| formula | space group | system | functional | remark | result |
|---|---|---|---|---|---|
| a-Ta$_{2}$O$_{5}$ (4.7 OH/nm²) | - | HfCl4 adsorbed, 1.27 nm² periodic slab model | r2SCAN+rVV10 | one patch of a glass that a learned potential made; the slab has a lower form | minimum Hf(molecule)–O(surface) distance 2.13 Å; minimum Cl(molecule)–Ta(surface) distance 2.62 Å; minimum Cl(molecule)–H(surface) distance 2.24 Å; max. Δd/d$_{0}$ of the molecule's Hf-Cl bonds on adsorption 11 %; sum of the Bader net atomic charges over the adsorbed molecule -0.06 e |
| the gas-phase dissociative electron attachment e⁻ + Ru(C2Me2)(CO)3 → Ru(C2Me2)(CO)2⁻ + CO | - | C2Me2: 2-butyne | r2SCAN-D4//ωB97X-D3(BJ) | not checked against measurements | 0 K thermochemical threshold energy 0.30 eV |
| formation of the NH$_{3}$⁺/SiCl$_{3}$⁻ ion pair in electron collisions with free SiCl$_{3}$(NH$_{3}$) molecules | - | - | r2SCAN-D4//ωB97X-D3(BJ) | not checked against measurements | 0 K thermochemical threshold energy 7.59 eV |
| BC adsorbed on Ni-terminated δ-Ni2Si(100) (axes b < a < c) | - | - | rev-vdW-DF2 | - | Bader net charge Q$_{ads}$ -1.57 e; ΔΦ upon adsorption (1 adsorbate per 1.05 nm²) -0.04 eV; highest harmonic wavenumber of the adsorbate 1274 1/cm |
| Al substituting for Si at the coincidence interface of B20 CoSi(001) with O-terminated α-quartz SiO2(0001) | - | substituting on the most compressed Si site, one solute atom per 1.54 nm², matched at 8:7 surface cells, rotated by 0°, SiO2 strained by 2.9% and 1.8% | DFT (r2SCAN) | not checked against measurements; an idealized interface, with no sites tried inside the SiO2; the partner has distorted; the host has moments that may be an artifact; the interface was relaxed in a higher electronic state | bulk-to-segregation-site energy difference for the solute, substitutional in bulk CoSi as reference (negative = exothermic segregation) 0.40 eV |
| O-site F in amorphous In-Zn mixed oxide ([In]:[Zn] = 1:1) | - | n-type limit (E$_{F}$ at the CBM), references ½F$_{2}$ and ½O$_{2}$ | DFT (r2SCAN) | a learned potential made the glass; not checked against measurements; some sites trap no further electrons | σ(E$_{f}$) over sites, q = +1 0.22 eV |
| the C54 TiSi2(001) / 15.3 O atoms per nm² / C54 TiSi2(001) junction | - | listed from the bottom up, close-packed rows parallel, with a the shortest axis and c the longest | DFT-PBEsol | the same calculation in r2SCAN missed its lab check; an idealized interface; the parted faces rebuild; a lower structure may exist | interface-stack work of separation, weakest plane 1.19 J/m² |
| CdSe | F$\bar{4}$3m | four-layer ABAB-stacked (hexagonal) inclusion on (111), both boundaries taken together | DFT (r2SCAN) | - | dilatation normal to the fault plane 0.004 Å; electron potential-energy step across the fault, towards the cation face 0.107 eV |
| a-SiO$_{2}$ (4.1 OH/nm²) | - | reaction C11H19O2* + H* → Hthd at a full inhibitor layer of 2,2,6,6-tetramethyl-3,5-heptanedione (enol) (bound by Hthd + OH* → C11H19O2* + H2O; 1.4 per nm²), 1.45 nm² periodic slab model | transition-state theory on HSE06-D3(BJ)//r2SCAN+rVV10 | r2SCAN+rVV10 missed its lab check on layers' densities and losses; one patch of a glass that a learned potential made; the loss may only thin the layer; the reference surface relaxed to a lower form; the slab has a lower form | log10 of the site-normalised net rate (s⁻¹) at 150 °C, parallel reactions not considered -22.5; log10 of the site-normalised net rate (s⁻¹) at 250 °C, parallel reactions not considered -14.6; log10 of the site-normalised net rate (s⁻¹) at 350 °C, parallel reactions not considered -9.4; log10 of the site-normalised net rate (s⁻¹) at 450 °C, parallel reactions not considered -5.6 |
| 4H-SiC | P63mc | vacancy of C next to a vacancy of Si, on the hexagonal site of C and the quasi-cubic site of Si, net spin 0 μB at charge -2 and 1 μB at charge -3 | HISS | this method missed its lab check | (-2/-3) charge transition level above the VBM 3.39 eV; (-2/-3) charge transition level below the CBM 0.30 eV |
| gaseous GaI3 | - | name: gallium triiodide | PBE0-D3(BJ)//ωB97X-D3(BJ) | not checked against measurements | ionization energy (adiabatic) 9.18 eV; adiabatic electron affinity E$_{ea}$ 2.18 eV |
| non-crystalline In-Zn oxide of metal composition In:Zn = 1:2 | - | Zn atom (neighbours O at 1.92, 1.96 and 2.06 Å; H at 1.63 Å; nearest metal Zn at 2.91 Å; 1.63 Å from the defect) at interstitial H (charge -1; as H on metal; nearest metals Zn at 1.6 Å, Zn at 1.8 Å, Zn at 2.3 Å, Zn at 3.1 Å and In at 3.3 Å) | r2SCAN ΔSCF | not checked against measurements; a learned potential made the glass; usually not the lowest form at this charge; includes a lasting rearrangement of the glass; without the cell's charged background, about 0.2 eV higher per unit of positive charge | Zn 2p BE shift vs. mean Zn BE of the defect-free film -0.04 eV |
| elementary step CCH$_{2}$CH$_{2}$CCCH$_{2}$CHC* → CCH$_{2}$CH$_{2}$C* + CCH$_{2}$CHC* on Ir(211) at an O precoverage of 3.7 nm⁻² | - | periodic surface cell of 1.09 square nanometres | harmonic transition-state theory on rev-vdW-DF2 | this method missed its lab check on clean surfaces' barriers; the layer rearranges into a higher form than its reference, and a lower one may exist | log10 k$_{fwd}$ (s⁻¹) at 200 °C 3.4; log10 k$_{fwd}$ (s⁻¹) at 300 °C 5.0; log10 k$_{fwd}$ (s⁻¹) at 400 °C 6.2 |
| amorphous H$_{12}$Si$_{108}$ (a-Si:H, 10 at.% H) | - | reaction Si-H + H2 → Si-H + H2 of one molecule with one Si-H bond, at one 1.49 Å bond picked for a low transition state, with the attacked Si bonded to 2 H and 2 Si, and the leaving H to 1 Si, before the molecule comes | r2SCAN+rVV10 | a learned potential made the glass | QTAIM charge of the attacked Si center 1.36 e; partial charge (Bader) on the leaving H -0.65 e |
| amorphous Si$_{3}$N$_{4}$ at surface coverages of 4.3 nm⁻² for NH$_{2}$ and 4.3 nm⁻² for NH | - | band of the antisymmetric N-H stretch of weakly hydrogen-bonded NH2 bonded to Si (mixed with the symmetric N-H stretch of hydrogen-bonded NH2 bonded to Si; one mode per cell), slab model with a cell area of 1.2 nm² | DFT-PBEsol | not checked against measurements; one small patch, and a learned potential made the glass; rough, from few k-points | IR intensity per cell summed over both in-plane directions 57 km/mol |
| formation of cyclo[C(CH$_{2}$CH$_{3}$)CH$_{2}$CHCHCHCH]* and H* from cyclo[C(CH$_{2}$CH$_{3}$)CH$_{2}$CH$_{2}$CHCHCH]* on the Ru(10$\bar{1}$1) facet | - | - | RPBE//rev-vdW-DF2 | not checked against measurements | reaction energy relative to isolated adsorbed species, without coadsorbate interactions -0.38 eV |
| isolated system of one neutral germanium atom and one neutral bismuth atom | - | lowest state found, E(AB) − E(A) − E(B) | scalar-relativistic PBE0 | not checked against measurements; lacks spin-orbit coupling, which matters here | interatomic potential at 1.1 Å 141.4 eV; interatomic potential at 1.2 Å 90.04 eV; interatomic potential at 1.3 Å 57.88 eV; interatomic potential at 1.4 Å 37.21 eV; interatomic potential at 1.5 Å 23.63 eV; interatomic potential at 1.6 Å 14.58 eV |
| a-Al$_{2}$O$_{3}$ (7.2 OH/nm²) | - | bis(ethylbenzene)molybdenum adsorbed on a full inhibitor layer of butylphosphonic acid (bound by BuPO3H2 + OH* → PC4H10O3* + H2O; 5.4 per nm²), less one molecule per cell,, 1.11 nm² periodic slab model | HSE06-D3(BJ)//r2SCAN+rVV10 | not checked against measurements; crowded by its periodic images; one patch of a glass that a learned potential made; the reference layer relaxed to a lower form; the slab has a lower form | adsorption energy for molecular (undissociated) adsorption, negative if favourable -0.93 eV |
| AlRh | Pm$\bar{3}$m | free-standing (111) nanofilm (thickness 3.01 nm), atomic layers: 35, termination: Al on both faces | RPBE on rescaled r2SCAN geometries | - | density of states at the Fermi level 0.252 states/(eV atom) |
| strained In$_{0.5}$Al$_{0.5}$As/In$_{0.5}$Ga$_{0.5}$As(001) heterojunction with pseudomorphic In$_{0.5}$Al$_{0.5}$As | - | interface no. 1 | HISS | the alloy is an ordered stand-in; the same calculation in HSE06 missed its lab check | valence band offset (VBM of In0.5Ga0.5As less that of In0.5Al0.5As) 0.24 eV |
| aqueous cleavage of the Si-As bond of SiH2(OH)-AsH2 (a cluster model of arsenic-doped silicon) by HF2⁻ | - | 3 additional explicit water molecules, 1 M etchant, associative mechanism | ωB97M-V/SMD//B3LYP-D4 | this method missed its lab check | complexation free energy at 25 °C (reactant complex minus separated reactants) 22.5 kJ/mol; Gibbs energy of activation Δ‡G for TS1 measured from the isolated reactants (formation of the Si-F bond, 25 °C) 43.8 kJ/mol; Gibbs free energy change for forming the intermediate adduct from the separated reactants at 25 °C 32.7 kJ/mol; Gibbs free energy of TS2 (Si–As bond cleavage with H transfer) relative to the separated reactants at 25 °C 34.2 kJ/mol; ΔG$_{PC}$ relative to isolated reactants (T = 25 °C) -78.8 kJ/mol |
| cubic SiC (3C, F-43m) with 3.7% of the carbon atoms replaced by nitrogen (1.8×10²¹ cm⁻³) | - | neutral dopants in a periodic supercell, undoped r2SCAN lattice parameters, without SOC | TASK on r2SCAN geometries | the same calculation in HSE06 missed its lab check | rigid-band electron optical effective mass of the undoped host at equal carrier density 0.356 m_0; unscreened plasma energy of the undoped host in the rigid-band approximation at the same electron concentration 2.63 eV |
| reaction Mo(N(CH3)2)* + H* → Mo* + HN(CH3)2* on Mo(110) | - | - | RPBE//rev-vdW-DF2 | this method puts whole depositions too far uphill | reaction energy relative to isolated adsorbed species, without coadsorbate interactions 0.41 eV |
| Nb(CH$_{2}$)(CH$_{3}$)$_{2}$Cl$_{2}$(ads) on NbSi$_{2}$(10$\bar{1}$2) with Si termination | - | - | RPBE//rev-vdW-DF2 | the same calculation in rev-vdW-DF2 missed its lab check; a bond is so stretched that an adsorbate may be little more than its pieces; some starts fell apart, so it may be short-lived | E$_{f}$ (vs. Nb(s), CH$_{4}$(g), HCl(g), H$_{2}$(g)) 1.10 eV |
| gas-phase reaction e + As(O)H → AsH + O⁺ + 2e | - | - | PBE0-D3(BJ)//ωB97X-D3(BJ) | not checked against measurements | 0 K thermochemical threshold energy 18.24 eV |
| HfNi4As2 | P42/mnm | r2SCAN structure | HSE06 + Boltzmann transport with a constant mean free path | the same calculation in r2SCAN missed its lab check | apparent Hall density at T = 295 K based on the magnitude of the average R$_{H}$ 5.54 ×10²² cm⁻³; 295 K Hall mobility per nm of MFP 0.931 cm2/V·s |
| a-InGaZnO$_{4}$ | - | Ga atom (with a share of the trapped electrons; neighbours O at 1.87, 1.90 and 1.93 Å; nearest metal Zn at 2.62 Å; 1.82 Å from the defect) at an O vacancy (charge 0; the missing O was bonded to 1 Ga and 3 Zn; nearest metals Zn at 1.7 Å, Zn at 1.8 Å, Ga at 1.8 Å, Zn at 2.6 Å and In at 3.4 Å) | DFT (r2SCAN) | such values missed their lab check; a learned potential made the glass | ⁷¹Ga quadrupole coupling constant (C_Q) -16.1 MHz; quadrupolar asymmetry 0.26 |
| aqueous Si-N acid hydrolysis of Si(NH$_{2}$)$_{2}$F-NHSiH$_{3}$ (SiN cluster model) with H$_{3}$O⁺ | - | 4 additional explicit water molecules, 1 M etchant, associative mechanism | ωB97M-V/SMD//B3LYP-D4 | this method missed its lab check; in ωB97M-V/SMD it lies below a neighboring minimum, so is no barrier from that side | Gibbs free energy of the second transition state (H transfer) relative to the separated reactants at 25 °C -19.6 kJ/mol |
| SiHMe3 adsorbed on Si(100)-(2×1), with one Cl on each dimer atom | - | associative (non-dissociative) adsorption at 0.85 nm⁻² | r2SCAN+rVV10 | not checked against measurements | E$_{ad}$ (negative values indicate attraction to the surface) -0.28 eV |
| amorphous TiO2 with 4.1 OH per nm² | - | reaction O-H* + HfCp2Cl2 → O-Hf(C5H5)Cl2* + CpH (with further changes of bonds; HfCp2Cl2 = dichlorobis(cyclopentadienyl)hafnium), 1.46 nm² cell, gas at 10 Pa | transition-state theory on HSE06-D3(BJ)//r2SCAN+rVV10 | r2SCAN+rVV10 missed its lab check on sticking probabilities; one patch of a glass that a learned potential made; with estimated vibrations | log10 of the rate constant from the adsorbed state in s⁻¹ at 250 °C 5.3 |
| amorphous phase of In-Ga-Zn-O with 1:3:6 cation stoichiometry | - | Zn atom (bonded to 3 O; to 4 O without the defect; 1.62 Å from the defect) at an O vacancy (charge 0; the missing O was bonded to 1 Ga and 3 Zn; nearest metals Ga at 1.6 Å, Zn at 1.6 Å, Zn at 1.9 Å, Zn at 2.5 Å and Zn at 3.3 Å) | LAK on r2SCAN geometries | such values missed their lab check; a learned potential made the glass | ⁶⁷Zn NQCC (C_Q) 15.1 MHz |
| TiN (100), bare | - | reaction [C4H7O]* + MoCl5 → Cl* + [C4H7O]MoCl4* at a full inhibitor layer of butanal (bound by butanal → C4H7O* + ½ H2; 5.6 per nm²), 1.78 nm² supercell, gas pressure 10 Pa | transition-state theory on rev-vdW-DF2//r2SCAN+rVV10 | not checked against measurements; each molecule is taken to wait as the bound ion; from a constrained structure, not a true saddle; the top may be a constrained point on the way into the layer; with estimated vibrations | log10 of the reaction probability at 400 °C -10.4 |